AlN, complex of a vacancy on the Al sublattice and substitutional Si on the Al site, lowest-energy configuration for each charge state by HSE (remark: not checked against measurements) → (-/0) defect level above the top of the valence band 2.01 eV, pressure dependence of the (0/-1) level above EV, d(ET − EV)/dP 4 meV/GPa, d[EC − ε(0/-1)]/dP 40 meV/GPa
intermediate of the gas-phase abstraction MoO2I2 + SiH3 → MoO2I + SiH3I, doublet, with both the old and the new bonds, off the path by PW6B95-D3(BJ)//ωB97X-D3(BJ) (remark: not checked against measurements) → H_rel (298 K, separated reactants as zero) -102.7 kJ mol⁻¹
InGaZnO4 in the amorphous state, In atom (neighbours O at 2.08, 2.09, 2.10, 2.20 and 2.32 Å; nearest metal In at 3.10 Å; 2.28 Å from the defect) at an O vacancy (charge +1; the missing O was bonded to 1 In, 2 Ga and 1 Zn; nearest metals Ga at 1.8 Å, Zn at 2.1 Å, In at 2.3 Å, Ga at 2.3 Å and Ga at 3.4 Å) by HSE06 on r2SCAN geometries (remark: not checked against measurements; a learned potential made the glass; it may ionize in a larger cell; this method's Ga and In couplings were 30 to 70% too small in two measured radicals; the isotropic part lacks core polarization; this form is never the stable one in HSE06) → isotropic hyperfine constant A_iso of ¹¹⁵In 475 MHz, ¹¹⁵In hyperfine interaction along the principal axis of weakest coupling 459 MHz, principal ¹¹⁵In hyperfine coupling constant of intermediate magnitude 461 MHz, ¹¹⁵In hyperfine interaction along the principal axis of strongest coupling 505 MHz
surface reaction Ru(CO)3_ads → Ru(CO)2_ads + CO_ads over Ru(10-15) by harmonic transition-state theory on RPBE//rev-vdW-DF2 → log10 kf(200 °C) in s⁻¹ 13.0, log10 kf(300 °C) in s⁻¹ 13.1, log10 kf(400 °C) in s⁻¹ 13.1, log10(k_rev/s⁻¹) at 300 °C, per site at unit coverages 12.1
EtNH2 adsorbed on amorphous SiO2 with 4.1 OH per nm², associative (non-dissociative) adsorption at 0.69 nm⁻² by RPBE-D3//r2SCAN+rVV10 (remark: the same calculation in r2SCAN+rVV10 missed its lab check; one small patch, and a learned potential made the glass; the surface is metastable, as it has a lower form) → E_ads (negative for stable adsorption) -1.12 eV
Cl-doped In2O3 (Ia-3, 4.17% of O sites substituted, 1.9×10²¹ cm⁻³), periodically doped with neutral impurities, r2SCAN cell parameters from before doping, excluding SOC by TASK on r2SCAN geometries (remark: the same calculation in HSE06 missed its lab check) → theoretical Δ(EC − EV) of the pristine host with the same density n of jellium-compensated electrons -0.098 eV, optical band gap widening (undoped host, same electron concentration, jellium background) 1.543 eV, Drude effective mass of the pure host with as many conduction electrons on a homogeneous positive background 0.458 m_e, bare plasma frequency ωp of the dopant-free host with equally many electrons in jellium 2.40 eV
one Hf atom on free-standing pristine graphene by r2SCAN+rVV10 (remark: not checked against measurements) → penetration barrier through the sheet from the landing site 6.28 eV
m-HfO2, oxygen divacancy, charge -1, spin 1/2, on the O site with 4 Hf at a mean 2.20 Å and the O site with 4 Hf at a mean 2.20 Å, about Ci symmetry, nucleus: O with 3 Hf at 2.03 to 2.11 Å, 3.6 Å from the atom with the most spin, mean of 2 alike by PBEsol on HSE06 geometries → a_iso(¹⁷O) -3.43 MHz, anisotropic ¹⁷O hyperfine coupling constant b (A∥ = a + 2b) -1.70 MHz, quadrupolar coupling constant χ of oxygen-17 0.55 MHz, local spin population from Voronoi analysis 0.031 electrons
N vacancy near the interface of Si3N4 on the polar faces of Al0.25Ga0.75N, 3.4 Å into the amorphous Si3N4 from interface 1, the metal face, (0001), of Al0.25Ga0.75N against Si3N4, at a site bonded to 3 Si by HISS (remark: one site in one model; shallow levels aren't counted; includes a wider rearrangement of the stack) → equilibrium charge state with EF = E_VBM of Al0.25Ga0.75N 1 e, stable charge state at the CBM of Al0.25Ga0.75N -1 e
InCl3 + HI → InCl2I + HCl (gas-phase protonolysis) by ωB97M-V//ωB97X-D3(BJ) → ratio of the Eckart tunneling-corrected to the uncorrected rate constant for the highest TS at 100 °C 1, ratio of the Eckart tunneling-corrected to the uncorrected rate constant for the highest TS at 200 °C 1, ratio of the Eckart tunneling-corrected to the uncorrected rate constant for the highest TS at 300 °C 1, ratio of the Eckart tunneling-corrected to the uncorrected rate constant for the highest TS at 400 °C 1
clean silicon (001) surface with a 2×1 reconstruction, reaction C2H2(g) → C2H2* (addition to dangling bonds; one C atom bonds to each site) at the two atoms of one dimer (bare Ge and bare Ge), surface supercell of 2.36 nm² by r2SCAN+rVV10 → ZPE shift of the forward reaction barrier, from the adsorbed state -0.01 eV, ΔZPE of the transition state relative to the separated reactants 0.01 eV, zero-point vibrational contribution to ΔE_ads in the pre-reaction state 0.03 eV, difference in zero-point energy between the product and the separated reactants (product minus reactants) 0.13 eV
single gas-phase pair of neutral Li and Mg atoms, lowest-energy state found, classical scattering from the repulsive branch, as a function of c.m. collision energy by scalar-relativistic LDA (remark: not checked against measurements) → MTCS at 100 eV 1.29 Å², MTCS at 300 eV 0.586 Å², MTCS at 1000 eV 0.183 Å², MTCS at 3000 eV 0.0556 Å²
the gas-phase dissociative ionization e⁻ + BCl2(Me-amd) → BCl2 + Me-amd⁺ (rearranged) + 2 e⁻, Me-amd: N,N'-dimethylacetamidinato by B2GP-PLYP-D3(BJ)//ωB97X-D3(BJ) (remark: not checked against measurements) → thermodynamic energy threshold E_thr at 0 K 13.50 eV
gaseous V(iPr)Cl3⁻, triplet, anion of: trichloro(isopropyl)vanadium by ωB97X-D3(BJ) → V Hirshfeld charge 0.25 e, Hirshfeld charge of the iPr ligand -0.27 e, q_Hirshfeld per Cl atom -0.33 e, spin population (Hirshfeld) of the vanadium atom 1.87, Hirshfeld spin population on the isopropyl ligand -0.02, Hirshfeld spin on each Cl 0.05
InGaZnO4 (R3m) with F on 6.25% of the O sites (3.1×10²¹ cm⁻³), crystal with Ga and Zn in separate layers, periodic array of neutral dopants, site beside 1 Ga and 3 Zn, at the undoped r2SCAN lattice, site symmetry 3m, no spin-orbit coupling by LAK on r2SCAN geometries (remark: not checked against measurements; another form is close in energy, and other methods may prefer it) → Fermi level position above the CBM (pristine host, same electron density, compensating jellium) 1.961 eV
Al (space group No. 225), interstitial N, minimum-energy position, CN = 4 (N–Al), via dissociation of NH3 into dissolved N and free H2 by RPBE on rescaled r2SCAN geometries (remark: the same calculation in r2SCAN missed its lab check on heats of solution) → heat of solution without zero-point correction 0.47 eV, zero-point-corrected dissolution energy (zero-point term from r²SCAN) 0.07 eV
zinc and titanium co-doped GaN, hexagonal BN-like polymorph with planarity enforced, 4.17% and 4.17% of cation sites respectively, zero external stress, random alloy modelled by one Ga44Zn2Ti2N48 SQS by r2SCAN+rVV10 (remark: the same calculation in HSE06 missed its lab check) → theoretical VBM–CBM gap (counting any defect levels) 1.96 eV
Cu (space group No. 225), isolated 0.76 nm thick (110) slab, number of atomic layers N = 6 by r²SCAN (remark: this method missed its lab check on elements' work functions) → electron work function 4.45 eV
polar orthorhombic Hf0.5Zr0.5O2 (space group Pca2_1) with 3.12% of the cations replaced by Y and 1.56% of the anions replaced by H, stress-free, one Zr16Hf15YO63H SQS, monodomain, 1 = long axis, 3 = polarization direction with fluorite as the nonpolar reference by DFT-LDA (remark: not checked against measurements) → C44 89 GPa, C55 94 GPa, C66 132 GPa
Rh(CH2CHCH2)3 + H2O2 → Rh(CH2CHCH2)2(OOH) + CH3CHCH2 (gas-phase protonolysis) by PW6B95-D3(BJ)//ωB97X-D3(BJ) (remark: the same calculation in ωB97M-V missed its lab check on activation energies) → ΔH‡(298 K) relative to separated reactants on the singlet surface 41.5 kJ mol⁻¹
Ge, complex of a substitutional N atom and a substitutional N atom, at the experimental lattice parameters, charge state 0 by r²SCAN → average net Bader charge of 6 germanium atoms at a distance of 2.9 Å from the defect centre 0.51 e, average net Bader charge of 2 germanium atoms at a distance of 4.0 Å from the defect centre -0.01 e, average net Bader charge of 6 germanium atoms at a distance of 5.1 Å from the defect centre -0.02 e
HfRhSn (space group P-62m), r2SCAN structure by r2SCAN + spin-orbit coupling + Boltzmann transport with a constant mean free path (remark: the same calculation in r2SCAN missed its lab check; so anisotropic that a polycrystal's value can lie far from the mean; numerically unsure, as it hardly conducts in one direction) → apparent carrier concentration from the magnitude of the mean Hall coefficient at 295 K 0.144 ×10²² cm⁻³
fragmentation of adsorbed Al(C2H5)F into AlF and C2H5 adspecies on Al-terminated Al3Ti(110) by rev-vdW-DF2 (remark: this method missed its lab check; the top lies below the separated reactants or products) → forward barrier Ea,fwd, referenced to the adsorbed reactant 0.48 eV
amorphous In-Ga-Zn oxide (In:Ga:Zn = 1:3:2), O atom (bonded to 1 In, 1 Ga and 2 Zn; 2.98 Å from the defect) at interstitial H (charge -1; as H on metal; nearest metals Zn at 1.6 Å, Ga at 2.2 Å, Zn at 2.7 Å, Ga at 2.9 Å and In at 3.0 Å) by r²SCAN (remark: such values missed their lab check; a learned potential made the glass; usually not the lowest form at this charge) → ¹⁷O NMR quadrupolar coupling parameter C_Q 3.19 MHz, ηQ 0.20